HfCl4 adsorbed on a full inhibitor layer of trimethoxy(phenyl)silane (bound by SiPh(OMe)3 → SiC9H13O3* + ½ H2; 1.3 per nm²) on clean W(110) surface (cell footprint 1.48 nm²) was studied in r²SCAN+rVV10 (remark: the inhibitors move aside, over an unknown barrier), where its shortest distance from the molecule's Cl to the surface's W equals 2.53 Å, its shortest distance from the molecule's Hf to the surface's W equals 2.87 Å, its height of the precursor's Hf above the undisturbed layer's top heavy atom equals -2.6 Å and its net Bader charge of the adsorbed molecule equals -0.78 e.